compound; symmetry; system; method; remark; result
Heusler Co2MnGa; Fm-3m; substitutional Re impurity at the Ga site (Re_{Ga}), x_Re = 12.5%; LDA; doubtful: the average over energy may be far from the value at the Fermi level itself, and can even change the other way; spin polarisation near the Fermi level 45.49 %
rutile vanadium(IV) oxide; -; substitutional Fe impurity at the vanadium site (Fe_{V}), 1/8 substitution; r2SCAN; doubtful; spin polarisation near the Fermi level 76.85 %
V5S8 (pentavanadium octasulfide); C2/m; substitutional In impurity at the vanadium site (In_{V}) (site 3 of 3), 1/10 substitution; r2SCAN; -; "spin polarisation near the Fermi level 97.15 %; cell spin magnetic moment 16 Bohr magnetons; largest local spin magnetic moment μ_spin 1.912 Bohr magnetons"
MnAu12Cu3 intermetallic; P4/mmm; -; r2SCAN; -; "spin polarisation near the Fermi level -6.24 %; largest local spin magnetic moment μ_spin 4.472 Bohr magnetons"
Ta6Cr5Mn; Immm; (001) surface, 6.5 Å film; PBEsol; doubtful; spin polarisation near the Fermi level -1.07 %
MnAuAg intermetallic; I4mm; (110)-oriented surface, film 11.8 angstroms in thickness; MS-PBEl; -; "spin polarisation near the Fermi level -25.59 %; largest local spin magnetic moment μ_spin 4.297 Bohr magnetons"
CuMoO4-III; P-1; -; PBEsol; not the ground state; "spin polarisation near the Fermi level -15.13 %; largest local spin magnetic moment μ_spin 0.540 Bohr magnetons"
Sr4Mg3Ag intermetallic; -; slab model of the (110) surface, slab thickness of about 11 Å, indexed in the ordered cell, Sr atoms nearest the surface replaced with Eu; PBEsol; -; "spin polarisation near the Fermi level 9.15 %; largest local spin magnetic moment μ_spin 7.010 Bohr magnetons"
Fe9PtPd2 intermetallic; P-3m1; (0001)-oriented surface, film 6.4 angstroms in thickness; PBEsol; doubtful; spin polarisation near the Fermi level -66.21 %
Nb2WReSe8; Pmm2; Te substituting for Se (site 3 of 4), 1 in 16; PBEsol; -; spin polarisation near the Fermi level 1.58 %
Co5NiAl6; Immm; -; PBEsol; -; "spin polarisation near the Fermi level 7.76 %; largest local spin magnetic moment μ_spin 0.181 Bohr magnetons"
vanadium ruthenium molybdenum oxide (VRuMo2O10); P4; neutral missing O atom (Va_{O}) (next to 1 V), simulation box of 28 atoms; r2SCAN+rVV10; doubtful; "spin polarisation near the Fermi level 46.14 %; cell spin magnetic moment 3.917 Bohr magnetons"
CrIr; P4/mmm; (110) surface, 9.3 Å film; r2SCAN; doubtful: the run may have ended in a false, metastable or unconverged electronic or spin state; "spin polarisation near the Fermi level 26.07 %; largest local spin magnetic moment μ_spin 3.169 Bohr magnetons"
Co2NiCu; P3m1; (11-20) surface, 7.4 Å film; PBEsol; doubtful; spin polarisation near the Fermi level -71.45 %
VMoO5 (vanadyl molybdate); P4/n; substitutional Gd impurity at the Mo site (Gd_{Mo}), 1/4 substitution; r2SCAN; -; "spin polarisation near the Fermi level 41.63 %; cell spin magnetic moment 7.929 Bohr magnetons; largest local spin magnetic moment μ_spin 6.759 Bohr magnetons"
FeRh2Al8 intermetallic; Immm; (001)-oriented surface, film 10.7 angstroms in thickness; HSE06; not the ground state; "spin polarisation near the Fermi level 2.86 %; largest local spin magnetic moment μ_spin 2.311 Bohr magnetons"
calcium copper oxide (CaCu2O3); Pmmn; substitutional Ni impurity at the Ca site (Ni_{Ca}), 1/8 substitution; PBEsol; doubtful; "spin polarisation near the Fermi level -4.26 %; cell spin magnetic moment 1.851 Bohr magnetons"
ordered Hf0.5Ti0.5VSe4; -; neutral missing Se atom (Va_{Se}) (next to 2 Hf and 1 V) in a sheet, simulation box of 36 atoms; PBEsol; doubtful: the cells may be in different spin or electronic states, so their differences needn't come from the stated change; "spin polarisation near the Fermi level 11.46 %; cell spin magnetic moment 3.378 Bohr magnetons"
magnesium molybdenum fluoride (MgMoF6); R-3; -; r2SCAN; -; "spin polarisation near the Fermi level 100 %; largest local spin magnetic moment μ_spin 1.752 Bohr magnetons"
FeRhPd intermetallic; P4/nmm; (110)-oriented surface, film 3.8 angstroms in thickness; HSE12; -; "spin polarisation near the Fermi level -9.36 %; largest local spin magnetic moment μ_spin 3.699 Bohr magnetons"
L21 Co2FeSi; -; substitutional W impurity at the Fe site (W_{Fe}), 1/8 substitution; MVS; doubtful; spin polarisation near the Fermi level -6.79 %
tungsten tin sulfide (WSnS4); -; substitutional Cr impurity at the Sn site (Cr_{Sn}) in a sheet, 1/6 substitution; HSE06; -; "spin polarisation near the Fermi level 15.25 %; cell spin magnetic moment 0.468 Bohr magnetons; largest local spin magnetic moment μ_spin 2.779 Bohr magnetons"
ordered Hf0.75Zr0.25Fe; P4/mmm; (110)-oriented surface, film 4.4 angstroms in thickness; PBEsol; -; "spin polarisation near the Fermi level -51.47 %; largest local spin magnetic moment μ_spin 1.516 Bohr magnetons"
Sr3Fe2O7; I4/mmm; H substituting for O (site 1 of 3), 1 in 28; r2SCAN; doubtful; spin polarisation near the Fermi level 32.05 %
Ba2MgSbO6; Fm-3m; substitutional Mn impurity at the Sb site (Mn_{Sb}), 1/4 substitution; HSE03; -; "spin polarisation near the Fermi level -90.02 %; cell spin magnetic moment 2 Bohr magnetons; largest local spin magnetic moment μ_spin 2.779 Bohr magnetons"
cubic perovskite BaFeO3; -; -; HSE03; doubtful; spin polarisation near the Fermi level 89.47 %
manganese chromium oxide (Mn4CrO8); C2/m; neutral Cr-on-Mn antisite defect (Cr_{Mn}) (site 1 of 3), simulation box of 26 atoms; r2SCAN; "not the ground state; doubtful"; spin polarisation near the Fermi level 4.19 %
hafnium titanium vanadium nitride (Hf2Ti3VN6); Pm; neutral vanadium-on-Ti antisite defect (site 1 of 3), simulation box of 24 atoms; r2SCAN; -; spin polarisation near the Fermi level 11.21 %
RuCo2NiAl4 intermetallic; C2; -; r2SCAN; doubtful: the cells may be in different spin or electronic states, so their differences needn't come from the stated change; "spin polarisation near the Fermi level 4.66 %; largest local spin magnetic moment μ_spin 0.787 Bohr magnetons"
lithium thallium titanium chloride (LiTl2TiCl6); R-3; neutral missing Li atom (V_{Li}), simulation box of 40 atoms; r2SCAN; -; "spin polarisation near the Fermi level 99.32 %; cell spin magnetic moment 3 Bohr magnetons; largest local spin magnetic moment μ_spin 0.698 Bohr magnetons"
zirconium tantalum molybdenum sulfide (ZrTa2MoS8); Pmm2; -; r2SCAN+D3(BJ); -; "spin polarisation near the Fermi level 17.55 %; shear modulus (VRH average) 28.42 GPa; polycrystalline Young's modulus (Hill) 72.19 GPa; largest local spin magnetic moment μ_spin 0.336 Bohr magnetons; Poisson's ratio (Voigt–Reuss–Hill average) 0.270"
corundum-type V2O3; R-3c; S substituting for O, 1 in 24; PBEsol; doubtful: the cells may be in different spin or electronic states, so their differences needn't come from the stated change; "spin polarisation near the Fermi level 23.89 %; cell spin magnetic moment 14.97 Bohr magnetons"